{"compound": "Zr₆RuRh", "space_group": "I4/mmm", "system": "-3.6% (001) biaxial strain", "method": "PBEsol", "volume [Å3/atom]": 19}